[MS0] Ca3Ga4Si2, (110) film, about 8 Å thick (on the ordered crystal's own axes): N(E) within ~0.2 eV of EF = 0.469 states/eV per atom
[DFT (r2SCAN)] Al1 B4 Mo1 [Immm], F incorporated on the B sublattice (F(B)), 1-in-16 replacement: a-axis length = 2.990 Å, unit-cell parameter b = 5.221 Å, c-axis length = 6.804 Å, average distance from the dopant site to its 3 nearest neighbors = 1.768 Å, volume change per atom = 3.410 %
[hybrid DFT (HSE06)] C12 Nb7 P2 Ta7 V7 [P1], middle dopant pair (remark: doubtful: it includes the strain energy of another functional's geometry): pair interaction energy E_int (negative values indicate attraction) = -0.013 eV
[DFT (LDA)] Ag2 F8 Rh1 [C2/m]: N(E) within ~0.4 eV of EF = 0.699 states/eV per atom, spin polarisation of the electronic states near the Fermi level = -23.33 %, largest on-site spin moment = 0.762 μB
[HISS] La4Sc, (110) film, about 8 Å thick ({100} on the underlying cubic axes), with Gd for the outermost La: N(E) within ~0.2 eV of EF = 0.825 states/eV per atom, spin polarisation of the electronic states near the Fermi level = 28.27 %, largest on-site spin moment = 7.650 μB
[DFT-PBEsol] As1 Gd1 O1 Zn1(100) surface [P4/nmm], t_film = 3.9 Å: IP = 4.19 eV
[DFT (LDA)] F1 Nb1 O3 Rb2 [I4mm]: directional harmonic mean hole mass ⟨1/mh*⟩⁻¹ = 1.614 m_0
[PET-OMAD-S (machine-learned potential)] LuSc3CS3 [Amm2]: cell volume per atom = 16.5 Å3/atom
[hybrid DFT (HSE06)] Ba2 Cu1 Pt1 Zn6 [R-3m], Ga incorporated on the Zn sublattice (Ga(Zn)), 1-in-18 replacement: substitutional energy = -0.32 eV
[PBEsol+DMFT] LaMn2Al2C [P4/mmm], neutral Al vacancy, 24-atom cell: largest persistent d-electron local moment in the paramagnet = 1.674 μB, highest instantaneous on-site magnetic moment of the d electrons = 2.494 μB
[DFT (r2SCAN)] Ruddlesden-Popper Sr2TiO4 [I4/mmm], (100) surface, 5.8 Å film: EA = 1.69 eV
[r2SCAN+rVV10] rutile nickel fluoride, Cu incorporated on the Ni sublattice (Cu(Ni)), 1-in-8 replacement: net magnetic moment of the simulation cell (spin only) = 1 μB, largest on-site spin moment = 1.738 μB